Computed values

Calculations on a single As_Rh defect on a site 4.5 Å under the stepped (211) surface of Rh with r²SCAN+rVV10 on rescaled rev-vdW-DF2 geometries (remark: the same calculation in rev-vdW-DF2 missed its lab check on pure metals; the slab may have a lower magnetic state) yield an E_form(As_Rh) with respect to AsH3(g) − 3/2 H2(g) and solid Rh of -0.63 eV.
Calculations on substitutional N on the Si site 2.8 Å below the Si/Ti-terminated C54-TiSi2(131) surface (N relaxes to an off-site position, axes chosen so that a < b < c) with BEEF-vdW on rescaled rev-vdW-DF2 geometries (remark: the same calculation in rev-vdW-DF2 missed its lab check on pure metals) yield an E_form(N_Si) with respect to NH3(g) − 3/2 H2(g) and solid Si of 2.44 eV and a ΔE_seg (this site minus the equivalent site at 4.6 Å depth) of -0.38 eV.
With RPBE on rescaled rev-vdW-DF2 geometries, we obtain for Sc substituting for one Mo atom at a depth of 3.1 Å in Si-terminated tetragonal MoSi2(112) (remark: the same calculation in rev-vdW-DF2 missed its lab check on pure metals) a substitutional formation energy E_form (Sc supplied by solid scandium, Mo removed to solid molybdenum) of 0.75 eV and a ΔE_seg (this site minus the equivalent site at 5.0 Å depth) of -0.75 eV.
Calculations on one rhodium atom incorporated on the scandium sublattice of Al3Sc at 4.9 Å below the Al/Sc-terminated (111) face with RPBE on rescaled rev-vdW-DF2 geometries (remark: the same calculation in rev-vdW-DF2 missed its lab check on pure metals) yield a substitutional formation energy E_form (Rh supplied by solid rhodium, Sc removed to solid scandium) of 0.80 eV.
With rev-vdW-DF2, we obtain for Mg in place of one Cu atom in the top plane of the Cu(100) surface (remark: this method missed its lab check on pure metals) a substitutional formation energy E_form (Mg supplied by solid magnesium, Cu removed to solid copper) of -0.77 eV and a ΔE_seg (this site minus the equivalent site at 5.4 Å depth) of -0.64 eV.
Calculations on Mo(111) with one Mo atom 0.7 Å below the surface replaced by F (F does not stay on-site when relaxed) with rev-vdW-DF2 (remark: this method missed its lab check on pure metals) yield a reaction energy for substituting F for Mo, consuming HF(g) and yielding ½ H2(g) and Mo(s) of -0.09 eV and a ΔE_seg (this site minus the equivalent site at 5.2 Å depth) of -3.86 eV.
With RPBE on rescaled rev-vdW-DF2 geometries, we obtain for Ni/Si-terminated NiSi(111) with one Si atom in the outermost plane replaced by W (c > a > b cell setting) (remark: the same calculation in rev-vdW-DF2 missed its lab check on pure metals; a whole plane shifted sideways, so it may depend on the slab's size) a substitutional formation energy E_form (W supplied by solid tungsten, Si removed to solid silicon) of 2.67 eV and a ΔE_seg (this site minus the equivalent site at 4.9 Å depth) of -0.19 eV.
With BEEF-vdW on rescaled rev-vdW-DF2 geometries, we obtain for one molybdenum atom incorporated on the aluminum sublattice of NiAl at 4.2 Å below the Al/Ni-terminated (110) face (remark: the same calculation in rev-vdW-DF2 missed its lab check on pure metals) a substitutional formation energy E_form (Mo supplied by solid molybdenum, Al removed to solid aluminum) of 2.33 eV.
Calculations on W in place of one Si atom 1.9 Å below the Si-terminated NbSi2(10-12) surface with rev-vdW-DF2 (remark: this method missed its lab check on pure metals) yield a substitutional formation energy E_form (W supplied by solid tungsten, Si removed to solid silicon) of 2.08 eV and a ΔE_seg (this site minus the equivalent site at 4.1 Å depth) of -0.33 eV.
With RPBE on rescaled rev-vdW-DF2 geometries, we obtain for Ag in place of one Rh atom 0.8 Å below the Si-terminated MnP-type RhSi(011) surface (axes b < a < c) (remark: the same calculation in rev-vdW-DF2 missed its lab check on pure metals) a substitutional formation energy E_form (Ag supplied by solid silver, Rh removed to solid rhodium) of 1.64 eV and a ΔE_seg (this site minus the equivalent site at 3.3 Å depth) of -0.49 eV.
Calculations on P-substituted Ru(0001) (one host atom replaced in the top layer) with r²SCAN+rVV10 on rescaled rev-vdW-DF2 geometries (remark: the same calculation in rev-vdW-DF2 missed its lab check on pure metals) yield an E_form(P_Ru) with respect to PH3(g) − 3/2 H2(g) and solid Ru of -1.68 eV and a ΔE_seg (this site minus the equivalent site at 4.2 Å depth) of -2.12 eV.
Calculations on Ta in place of one Al atom in the top plane of the Al/Rh-terminated RhAl(110) surface with RPBE on rescaled rev-vdW-DF2 geometries (remark: the same calculation in rev-vdW-DF2 missed its lab check on pure metals) yield a substitutional formation energy E_form (Ta supplied by solid tantalum, Al removed to solid aluminum) of 1.32 eV and a ΔE_seg (this site minus the equivalent site at 4.3 Å depth) of -0.13 eV.